First-principles data

Task: estimate the r²SCAN result for V_O with added Cl near the a-HfO₂/a-SiO₂ interface (within non-crystalline HfO₂, 0.3 Å from interface no. 1) (remark: one site in one model; shallow levels aren't counted).
Answer: stable charge state q at EF = EV (amorphous HfO₂) 1 e and charge state of lowest formation energy at the conduction band minimum of amorphous HfO₂ -1 e